Simulation summary

gas-phase reaction AlF(OH)2 → Al(OH)2 + F
functional: a collision-limit estimate on r2SCAN-D4//PBE0-D3(BJ)
remark: not checked against measurements
log10 k_∞ (s⁻¹), upper bound, 200 °C: -53.5
log10 k_∞ (s⁻¹), upper bound, 300 °C: -41.2
log10 k_∞ (s⁻¹), upper bound, 400 °C: -32.6

gas-phase reaction SnF4(AsH3) → SnF4 + AsH3
functional: a collision-limit estimate on CCSD(T)//PBE0-D3(BJ)
remark: not checked against measurements
log10 k_∞ (s⁻¹), upper bound, 200 °C: 12.7

gas-phase reaction InMe(OH)2 → In(OH)2 + Me
functional: a collision-limit estimate on ωB97M(2)//PBE0-D3(BJ)
remark: not checked against measurements
log10 k_∞ (s⁻¹), upper bound, 200 °C: -11.7
log10 k_∞ (s⁻¹), upper bound, 300 °C: -6.6
log10 k_∞ (s⁻¹), upper bound, 400 °C: -3.0

the gas-phase reaction Pt(acnac)2 → Pt(acnac) + acnac, acnac: 4-methylamino-3-penten-2-onato
functional: a collision-limit estimate on ωB97M(2)//PBE0-D3(BJ)
remark: not checked against measurements
log10 k_∞ (s⁻¹), upper bound, 200 °C: -32.3
log10 k_∞ (s⁻¹), upper bound, 300 °C: -22.8
log10 k_∞ (s⁻¹), upper bound, 400 °C: -16.1

the gas-phase reaction CCl → C + Cl
functional: a collision-limit estimate on CCSD(T)//PBE0-D3(BJ)
remark: not checked against measurements
log10 k_∞ (s⁻¹), upper bound, 200 °C: -27.9
log10 k_∞ (s⁻¹), upper bound, 300 °C: -20.4
log10 k_∞ (s⁻¹), upper bound, 400 °C: -15.1

gas-phase reaction Ti(iBu)4 → Ti(iBu)3 + iBu
functional: a collision-limit estimate on ωB97M(2)//PBE0-D3(BJ)
remark: not checked against measurements
log10 k_∞ (s⁻¹), upper bound, 200 °C: -7.4
log10 k_∞ (s⁻¹), upper bound, 300 °C: -2.4
log10 k_∞ (s⁻¹), upper bound, 400 °C: 1.1

gas-phase reaction Cu(hfac)2(py) → Cu(hfac)2 + pyridine, hfac: hexafluoroacetylacetonato, py: pyridine
functional: a collision-limit estimate on PBE0-D3(BJ)
remark: not checked against measurements
log10 k_∞ (s⁻¹), upper bound, 200 °C: 10.0
log10 k_∞ (s⁻¹), upper bound, 300 °C: 11.5
log10 k_∞ (s⁻¹), upper bound, 400 °C: 12.4

gas-phase reaction Si(tBu)4 → Si(tBu)3 + tBu
functional: a collision-limit estimate on ωB97M(2)//PBE0-D3(BJ)
remark: not checked against measurements
log10 k_∞ (s⁻¹), upper bound, 200 °C: -10.1
log10 k_∞ (s⁻¹), upper bound, 300 °C: -4.5
log10 k_∞ (s⁻¹), upper bound, 400 °C: -0.5